{"compound": "initially bare α-Al2O3(1-102), after adsorbing 4.1 HBr per nm²", "system": "removal of one surface atom as AlBr3(g), 1.22 nm² cell", "method": "rev-vdW-DF2//r2SCAN+rVV10", "remark": "not checked against measurements; an upper bound", "energy cost of removal at the easiest site found, with any ligands abstracted from the surface [eV]": 5.97}
{"compound": "aluminum arsenide", "space_group": "#216", "system": "sheared along [1̄1̄2] on (111), cell otherwise free to relax", "method": "DFT (r2SCAN)", "remark": "past the first instability in r2SCAN", "minimum eigenvalue of the acoustic tensor at 31.5% shear strain [GPa]": -3.8}
{"compound": "amorphous Hf2Si2O5N2", "system": "reaction Si-N + H2 → Si-H + H-N of one molecule with one Si-N bond, at one 1.71 Å bond picked for a low transition state, with the attacked Si bonded to 2 O and 2 N, and the leaving N to 1 Si and 3 Hf at angles of 84°, 123° and 134° to the bond", "method": "transition-state theory on r2SCAN+rVV10", "remark": "not checked against measurements; a learned potential made the glass; other bonds change too; rough, as the saddle's unstable mode wasn't resolved; the attacked bond doesn't fully break; a higher saddle may lie on the way; no tunnelling or back reaction", "log₁₀(k_0/s⁻¹) at 25 °C, with the zero-point term absorbed into the prefactor k_0": 12.0, "log₁₀(k_0/s⁻¹) at 400 °C, with the zero-point term absorbed into the prefactor k_0": 12.2, "log₁₀(k_0/s⁻¹) at 900 °C, with the zero-point term absorbed into the prefactor k_0": 12.1}
{"compound": "the aqueous cleavage of the Si-Ge bond of SiH2(GeH3)-GeH3 (a cluster model of SiGe) by OH⁻", "system": "4 further explicit waters, etchant at 1 mol/L, associative path", "method": "r2SCAN-D4/SMD//B3LYP-D4", "remark": "this method missed its lab check; the change with temperature is unreliable; ωB97M-V's barriers for Ge and SiGe are far above those from measured etch rates", "log10 of the reaction rate per bond in 1/s from the Eyring equation at 80 °C with 1 M etchant": 3.5}
{"compound": "the reaction Si3H8* → SiH3SiH2SiH2* + H* on Ni/Si-terminated NiSi(111) precovered with 1.7 CH2CHCH2 per nm²", "system": "1.16 nm² cell", "method": "RPBE//rev-vdW-DF2", "remark": "the saddle has no imaginary mode on a rigid slab; any barrier to entering the layer is left out; the saddle is mainly another motion than the bond's breaking", "transition-state energy referenced to the vapor-phase reactant [eV]": 0.55}
{"compound": "an O vacancy with 2 Al in place of 2 Hf beside it near the interface of amorphous HfO2 on amorphous SiO2", "system": "1.2 Å into the amorphous HfO2 from interface 1", "method": "TASK", "remark": "one site in one model; the glass itself may hold the carrier; a nearby site is lower; a lower state of another sort isn't counted; includes a wider rearrangement of the stack; the same calculation in HSE06 missed its lab check", "trap energy E_T − E_V for the 0/-2 transition, with respect to the a-HfO₂ valence band [eV]": 5.20}
{"compound": "β-Si3N4(0001) with 6.0 OH and 6.0 NH per nm²", "system": "etch step (*N)2Si(OH)2 + H2O(g) → (*N)Si(OH)3 + *NH (H2O breaking the Si-N back bond, with a neighbouring group of the surface as the proton's relay; once the site has reacted with 1 H2O; the site also has a dative bond to *NH2), 1.50 nm² cell", "method": "HSE06-D3(BJ)//r2SCAN+rVV10", "remark": "one edge is a state of the slab's back; the surface is metastable, as it has a lower form", "computed thin-slab bandgap (before the etch step, surface states included) [eV]": 5.02, "HOMO level of the slab before the etch step (E_vac = 0) [eV]": -7.06, "slab conduction band minimum (CBM) including surface states, relative to vacuum, before reaction [eV]": -2.04}
{"compound": "interstitial H near the interface of orthorhombic Hf0.5Zr0.5O2(100) on amorphous SiO2", "system": "6.4 Å into the amorphous SiO2 from interface 1, bonded to 1 O at charge +1, bonded to 1 Si at charge -1", "method": "hybrid DFT (HSE06)", "remark": "one site in one model; its depth differs with its charge; this method missed its lab check", "thermodynamic transition level (+1/-1) with respect to the valence band maximum of orthorhombic Hf₀.₅Zr₀.₅O₂ [eV]": 4.28, "E_C − ε(+1/-1) for orthorhombic Hf₀.₅Zr₀.₅O₂ [eV]": 1.28, "trap energy E_T − E_V for the +1/-1 transition, with respect to the a-SiO₂ valence band [eV]": 4.70, "E_C − E_t (+1/-1, a-SiO₂) [eV]": 2.77}
{"compound": "ethylenediamine-assisted hydrolysis of the Si–O bond in Si(OSiH₃)₃-OH (SiO₂ cluster model) in aqueous solution", "system": "microsolvated by 3 extra waters, 1 mol/L etchant, associative route, not the most favorable path found", "method": "ωB97M-V/SMD//B3LYP-D4", "remark": "this method missed its lab check", "overall free-energy barrier ΔG‡ (25 °C, largest climb from the reactants or any earlier minimum) [kJ mol⁻¹]": 55.6}
{"compound": "3C-silicon carbide", "space_group": "#216", "system": "Ca-for-C substitution, q = +2, Ca relaxed off-site, no electron–phonon scattering, defect density 1e20 cm⁻³", "method": "PBEsol (partly with r2SCAN force constants) + T-matrix and Boltzmann transport", "remark": "the same calculation in r2SCAN missed its lab check on dopants that give free carriers; the defect's scattering is probably a little low; may not be converged in the phonon mesh; from a small supercell, whose images affect the defect strongly", "lattice thermal conductivity at room temperature with a boundary scattering length of 20 nm [W/(m K)]": 25.4, "lattice thermal conductivity at room temperature with a boundary scattering length of 100 nm [W/(m K)]": 48.4, "lattice thermal conductivity at room temperature with a boundary scattering length of 1000 nm [W/(m K)]": 74.1}
{"compound": "reaction Rh(EtCp)(cod)* → Rh(cyclo[C(CHCH3)CHCHCHCH])(cod)* + H* on Rh(211) precovered with 11.2 H per nm²", "system": "1.78 nm² cell, cod: 1,5-cyclooctadiene", "method": "harmonic transition-state theory on optB88-vdW//rev-vdW-DF2", "remark": "the same calculation in rev-vdW-DF2 missed its lab check on clean surfaces' barriers; may be too fast, as any rise to the separated fragments isn't counted", "decadic logarithm of the reactive sticking coefficient at 300 °C in the absence of blocking by the layer": 0.0}
{"compound": "molybdenum", "space_group": "#229", "system": "cleavage through a sheet of La on Mo sites in the (100) plane, 2.52 La atoms/nm² (1 per 4 primitive surface cells), charge-neutral supercell, cleaved between atomic layers 1.58 Å apart", "method": "DFT (r2SCAN)", "remark": "not checked against measurements; r2SCAN probably overstates the clean faces' magnetism", "rigid ΔW_sep per La atom (doped minus pure crystal) [eV]": -3.69, "ideal cleavage strength (rigid separation) [GPa]": 32.7, "peak traction change Δσ_max/σ_max,0 relative to the pure crystal [%]": -23.7}
{"compound": "Ru(0001) with a (2×2) O adlayer at quarter-monolayer coverage in hcp hollows", "system": "band of the symmetric Pt-C stretch of CH3 bonded to Pt (one mode per cell) at the reacting site after the step Pt(MeCp)Me3 → C9H15Pt* + H* (Pt(MeCp)Me3 dissociates at a C-H bond of the ring's methyl), cell area 1.0 nm²", "method": "DFT (PBEsol)", "remark": "the product may have lower forms", "mean bond distance of the stretching bonds [Å]": 2.049}
{"compound": "wurtzite AlN", "space_group": "P63mc", "system": "Hf on Al's site next to interstitial H, charge +1, spin 1/2, about Cs symmetry, nucleus: N with 3 Al at 1.90 to 1.92 Å and 1 Hf at 2.06 Å, 2.19 Å from the atom with the most spin", "method": "r2SCAN on HSE06 geometries", "remark": "this charge is never the stable one; in a test radical the isotropic part was over 25% off the all-electron value", "a_iso(¹⁴N) [MHz]": 8.09, "dipolar hyperfine coupling T of ¹⁴N (A∥ = A_iso + 2T) [MHz]": 3.06}
{"compound": "low quartz (silica)", "system": "pair made of a N-for-O substitution and an Al-for-Si substitution, lowest-energy configuration for each charge state", "method": "DD-r2SCAN", "remark": "depends on the cell's size; not checked against measurements", "relaxation volume (charge state +1, electron reservoir at the VBM) [Å3]": -5.8, "defect relaxation volume in charge state +1 at E_F = E_CBM [Å3]": 14.9}
{"compound": "free-standing InSe monolayer with an Cr adatom", "method": "r2SCAN+rVV10", "remark": "not checked against measurements", "binding energy of the free neutral atom to the sheet (positive if bound) [eV]": 1.40}
{"compound": "bare Si₀.₅Ge₀.₅(100) in the p(2×2) buckled-dimer reconstruction", "system": "surface Si atom (bonded to 2 Si and Ge, and to Si of the adsorbate; 0.5 Å below the adsorbate-free surface's top heavy atom) beside reacted Si2H6 (split into SiH3 (on Si) and SiH3 (on Ge)), surface coverage 0.82 nm⁻²", "method": "PBEsol ΔSCF on r2SCAN+rVV10 geometries", "remark": "its lab check passed, but had no case like this; one random arrangement of the alloy; other products may be lower", "Si 2p3/2 binding energy (referenced to the vacuum level of the adsorbate-free surface, calibrated to one measured line) [eV]": 104.19, "ΔBE(Si 2p3/2) vs. the substrate peak [eV]": -0.11}
{"compound": "Si-N bond breaking in silicon nitride (modeled by the cluster Si(NH₂)₂(OH)-N(SiH₃)₂) by an aqueous etchant of HF plus HCl", "system": "3 additional explicit water molecules, 1 M preassociated etchant, associative pathway", "method": "ωB97M-V/SMD//B3LYP-D4", "remark": "this method missed its lab check; the change with temperature is unreliable; probably overstates the barrier, as another protonated group would leave first; ωB97M-V's Si-N barriers are far below those from measured etch rates", "overall free-energy barrier ΔG‡ (80 °C, largest climb from the reactants or any earlier minimum) [kJ mol⁻¹]": 60.6, "common logarithm of the transition-state theory (TST) rate per bond per second with 1 molar pre-associated etchant at 80 °C": 3.9}
{"compound": "3C-gallium phosphide", "system": "Si-for-P substitution, lowest-energy configuration for each charge state", "method": "DFT (r2SCAN)", "remark": "not checked against measurements", "acceptor ionization energy (0/-) [eV]": 0.05, "pressure coefficient of ε(0/-1) − E_V [meV/GPa]": -2, "rate of change with pressure of E_C − E_T for the (0/-1) level [meV/GPa]": -18, "experiment": "GaP (zincblende, F-43m): defect level above the valence band = 0.21 eV (for Si, acceptor, P site)"}
{"compound": "Na on Ru's site in amorphous Ru50Ti50", "system": "mean over sites", "method": "PBEsol on r2SCAN geometries", "remark": "not checked against measurements; a learned potential made the glass", "substitutional defect formation energy (bulk Na and bulk Ru reservoirs) [eV]": 2.78}
{"compound": "amorphous In-Zn oxide (In:Zn = 5:1)", "system": "In atom (bonded to 5 O; 3.42 Å from the defect) at an O vacancy (charge +2; the missing O was bonded to 3 In and 1 Zn; nearest metals Zn at 2.1 Å, In at 2.4 Å, In at 2.5 Å, In at 2.6 Å and In at 3.1 Å)", "method": "LAK on r2SCAN geometries", "remark": "such values missed their lab check, which had only other elements; a learned potential made the glass", "quadrupole coupling constant C_Q of ¹¹⁵In [MHz]": 281}
{"compound": "O at an interstitial site in amorphous In-Ga oxide (In:Ga = 1:1 at. ratio)", "method": "HISS", "remark": "a learned potential made the glass; not checked against measurements; it may sooner change its charge at most sites; a lower hop is often missed", "standard deviation over sites of the lowest single-hop barrier (charge 0, the O-O bond passes to another pair of O) [eV]": 0.33}
{"compound": "a-In-Zn-O (cation ratio In:Zn = 1:1)", "system": "O atom (bonded to 2 In and 2 Zn at 1.96 to 2.24 Å), undefected host, quenched structure no. 7", "method": "DFT (r2SCAN)", "remark": "such values missed their lab check; a learned potential made the glass", "oxygen-17 quadrupolar coupling C_Q [MHz]": -2.82, "asymmetry parameter of the nuclear quadrupole interaction": 0.57}
{"compound": "m-hafnia", "system": "pair made of a Zr-for-Hf substitution and a W-for-Hf substitution, charge 0, spin 1, about C1 symmetry, nucleus: Zr with 7 O at 2.04 to 2.27 Å, part of the defect, 3.91 Å from the atom with the most spin", "method": "PBEsol on HSE06 geometries", "remark": "not checked against measurements", "⁹¹Zr quadrupole coupling constant C_Q [MHz]": -26.0}